Computed values

triclinic Ag5Al4 [P-1, No. 2] by r²SCAN → mean atomic volume 16 Å³ per atom
monoclinic Zr3W3C5 [Cm, No. 8] by rev-vdW-DF2 → mean atomic volume 13 Å³ per atom